DFT results

Crystal, Space group, Case, Method, Remark, Result, lab value
cubic AlBe4Ru, F-43m, -, PBEsol, -, E_form -0.39 eV atom⁻¹, -
chalcopyrite CuBTe2, -, "temperature: 900, bands: hse06, carriers: electrons, doping: 19", perturbation theory (r2SCAN), -, high-frequency dielectric constant used as input to AMSET 11.2, -
monoclinic Mo2W6V3(401) slab, C2/m, -, r2SCAN, -, vacuum work function 3.96 eV, -
tetragonal IrMgLaSr2, P4/mmm, -, r2SCAN, the magnetic order is undecided, max. atomic moment 0.04 μ_B; μ_0M 0.03 T; abs((N_↑ − N_↓)/(N_↑ + N_↓)) at E_F 2 %, -
rhombohedral Ge2Mo2N5, R3m, -, r2SCAN, -, bulk modulus K 108 GPa, -
CdZnI4, I41cd, -, r2SCAN with spin-orbit coupling, -, "Rashba character of the spin texture around the conduction band minimum in r²SCAN 100 %; uniaxial spin fraction at the CB edge (r2SCAN) 50 %; r²SCAN-calculated overall uniaxial share of spin polarisation at the conduction band edge 50 %; ΔE_valley (VBM, r2SCAN) 0.000 meV", -
CdIn2SnP4, I-4, temperature: 300, r2SCAN, -, κ_L along c at 300 K (r2SCAN-BTE) 25.03 W/(m K), -
SiSe2, I-4, -, r2SCAN, -, modulus of rigidity (G) 3 GPa; Young's modulus E 7 GPa, -
monoclinic IrSrO4, Cm, -, r2SCAN, -, mass density 6.13 g/cm3; E_hull (compound itself excluded from the hull) 168 meV per atom; cohesive energy per atom 4.85 eV atom⁻¹, -
tetragonal AlIn2Sb3, I-4m2, -, r2SCAN+rVV10, -, "phonon thermal conductivity κ_ph in the direction where it is highest, from the Boltzmann equation with r2SCAN at 300 K 13.62 W/(m K)", -
pyrite FeS2, Pa-3, -, r2SCAN, -, bulk modulus K 155 GPa, "bulk modulus 147.9 GPa (pyrite, from single-crystal elastic constants)"
HgMoAsPSe2, P3m1, "gap: HSE06, wavelength: 954, thickness: 500", r2SCAN+rVV10 with independent particles and HSE06's gap, -, polarization-dependent absorption edge shift 0.29 eV; abs. coeff. (954 nm) 1.89 per μm; maximum theoretical power conversion efficiency (PCE) of a solar absorber layer 500 nm thick 31.2 %; ε_∞ (IPA) 15.00, -
trigonal Nb2Ta2CaSrO12, P-3, -, r2SCANh, -, static relative permittivity 17.9, -
Mg3Nb6O11, P-3m1, (0001) surface, r2SCAN+rVV10, -, γ_surf 1.80 J m⁻², -
trigonal MoV2, P-3m1, -, r2SCAN, -, r2SCAN resistivity of a square wire of width 8 nm at 300 K 23.8 micro-ohm cm, -
monoclinic ZrHfC(31-1) slab, C2/m, -, r2SCAN, -, γ_surf 1.88 J m⁻², -
monoclinic Be5CdSe6, Cm, carriers: holes, "a thermal average over PBEsol's bands (fitted to HSE06's, with spin-orbit coupling)", -, HSE06 hole conductivity mass m*_cond 0.593 m_0, -
bcc Li, -, -, r2SCAN, -, net spin moment 0.00 μ_B/atom, -
monoclinic TaLu2CsO6, C2/m, -, r2SCANh, -, static relative permittivity 13.3, -
rock-salt ZrS, -, -, r2SCAN, -, modulus of rigidity (G) 56 GPa; Young's modulus E 148 GPa, -
Mg11HgAs8, I41, -, r2SCAN+rVV10, -, mass density 3.73 g/cm3; E_hull (compound itself excluded from the hull) 39 meV per atom; cohesive energy per atom 2.94 eV atom⁻¹, -
hexagonal NaBC, P6_3/mmc, -, "r2SCAN+rVV10, quasi-harmonic to first order", -, average linear CTE at 300 K (r2SCAN) 8.3 10⁻⁶/K; linear thermal expansivity α averaged from 300 K to 1000 K using the r2SCAN meta-GGA 10.7 10⁻⁶/K; r2SCAN Grüneisen parameter γ at 300 K 1.23; (∂P/∂T)_V at 300 K (r2SCAN) 3.17 MPa/K, -
orthorhombic Mo2WNbTa2N4, Amm2, -, PBEsol, -, bulk modulus K 338 GPa, -
tetragonal PtBaSi3(112) slab, I4mm, -, r2SCAN, -, γ_surf 0.85 J m⁻², -